formula; system; theory; remark; +1/-1 trap level above the valence band edge of amorphous InGa3Zn2O8 [eV]
near-interface Ga_Hf in an a-HfO2/a-InGa3Zn2O8 stack; 5.8 Å into the amorphous HfO2 from interface 2, at a site bonded to 7 O; TASK; "one site in one model; the glass itself may hold the carrier; includes a wider rearrangement of the stack; involves a charge at which the stack's own anions bond to each other; the same calculation in HSE06 missed its lab check"; 0.01
interstitial chlorine near the interface between amorphous Al2O3 and the underlying amorphous InGa3Zn2O8; 1.3 Å into the amorphous InGa3Zn2O8 from interface 2, bonded to 1 Ga + 1 In + 1 Zn at charge +1, bonded to 1 Ga + 1 Zn at charge -1; TASK; "one site in one model; the glass itself may hold the carrier; includes a wider rearrangement of the stack; involves a charge at which the stack's own anions bond to each other; the defect moves or rebonds away from this site; not converged with the cell's size; the same calculation in HSE06 missed its lab check"; 0.47